First-principles data

Within r²SCAN+rVV10, the reaction Si-O + H2O → Si-OH + H-O of one molecule with one Si-O bond in organosilicate glass (SiCOH) in porous form (methyl:Si = 2:3, cell formula Si₂₇C₁₈O₄₅H₅₄) (selected typical bond: 1.63 Å, target Si coordination: 3 O and 1 C, leaving O coordination: 2 Si, bond angle at that O: 133°, reported for the reaction's final state) (remark: the glass is a bond-switching model) is found to have a Bader charge on the attacked Si atom of 3.14 e, a Bader charge q(O) of the leaving atom of -1.48 e, a Bader charge of the molecule-derived O of -1.47 e and a partial charge (Bader) on the transferred H of 0.67 e.

Within r²SCAN+rVV10, the reaction Si-O + H2S → Si-SH + H-O of one molecule with one Si-O bond in non-crystalline SiO₂ (single representative site in the absence of the molecule, bond length 1.62 Å, bond angle 128° at O, nearest neighbors 4 O for the attacked Si and 2 Si for the leaving O) (remark: a learned potential made the glass) is found to have a Bader charge on the attacked Si atom of 3.27 e and a Bader charge q(O) of the leaving atom of -1.63 e.

Within r²SCAN+rVV10, the reaction Si-O + H2 → Si-H + H-O of one molecule with one Si-O bond in amorphous Si2N2O (at one 1.65 Å bond picked as typical, with the attacked Si bonded to 1 O and 3 N, and the leaving O to 2 Si at an angle of 115° to the bond, before the molecule comes) (remark: a learned potential made the glass) is found to have a Bader charge on the attacked Si atom of 3.13 e and a Bader charge q(O) of the leaving atom of -1.65 e.

The reaction Si-CH3 + HCl → Si-Cl + CH4 of one molecule with one Si-CH3 bond in organosilicate glass (SiCOH) with one methyl group to three Si (modelled as Si30C10O55H30) (at one 1.84 Å bond picked for a low transition state, with the attacked Si bonded to 3 O and 1 C, and the leaving C to 3 H and 1 Si at angles of 110°, 111° and 112° to the bond, with the molecule beside it, before it reacts) was studied in r²SCAN+rVV10 (remark: the glass is a bond-switching model), where its Bader charge on the attacked Si atom equals 3.15 e, its Bader charge q(C) of the leaving atom equals -0.78 e, its Bader charge of the molecule-derived Cl equals -0.35 e and its partial charge (Bader) on the transferred H equals 0.34 e.

The reaction Si-C + HBr → Si-Br + H-C of one molecule with one Si-C bond in hydrogenated amorphous SiCN with 39 atomic percent hydrogen (simulated as Si₃₆N₂₂C₂₈H₅₄) (final state of the reaction at one representative bond, initial d(Si–C) = 1.89 Å, attacked Si bound to 3 N + 1 C, leaving C to 2 H + 2 Si, initial angles to the bond at C = 107°, 110°, 115°) was studied in r²SCAN+rVV10 (remark: the glass is a bond-switching model; the molecule splits at another bond first), where its Bader charge on the attacked Si atom equals 2.95 e, its Bader charge q(C) of the leaving atom equals -0.68 e, its Bader charge of the molecule-derived Br equals -0.66 e and its partial charge (Bader) on the transferred H equals 0.00 e.

Within r²SCAN+rVV10, the reaction Si-O + H2O → Si-OH + H-O of one molecule with one Si-O bond in amorphous Si₄₂C₁₀O₆₄ cell representing H-free SiOC with 9 at.% C (with the unreacted molecule near a typical 1.61 Å bond between the Si to be attacked (4 O neighbors) and the leaving O (2 Si neighbors, bond angle 129°)) (remark: the glass is a bond-switching model) is found to have a Bader charge on the attacked Si atom of 3.27 e, a Bader charge q(O) of the leaving atom of -1.63 e, a Bader charge of the molecule-derived O of -1.23 e and a partial charge (Bader) on the transferred H of 0.62 e.

The reaction Si-O + NH3 → Si-NH2 + H-O of one molecule with one Si-O bond in fluorosilicate glass (SiOF) with 7% F (modelled as Si36F8O68) (at one 1.61 Å bond picked for a low transition state, with the attacked Si bonded to 1 F and 3 O, and the leaving O to 2 Si at an angle of 135° to the bond, at the transition state) was studied in r²SCAN+rVV10 (remark: the glass is a bond-switching model), where its Bader charge on the attacked Si atom equals 3.23 e, its Bader charge q(O) of the leaving atom equals -1.53 e, its Bader charge of the molecule-derived N equals -1.56 e and its partial charge (Bader) on the transferred H equals 0.57 e.

The reaction Si-H + NH3 → Si-NH2 + H2 of one molecule with one Si-H bond in hydrogenated amorphous silicon carbide (SiC:H) with 42% H (modelled as Si40C44H60) (at one 1.49 Å bond picked for a low transition state, with the attacked Si bonded to 1 H and 3 C, and the leaving H to 1 Si, in the product) was studied in r²SCAN+rVV10 (remark: the glass is a bond-switching model), where its Bader charge on the attacked Si atom equals 2.88 e and its Bader charge of the molecule-derived N equals -1.64 e.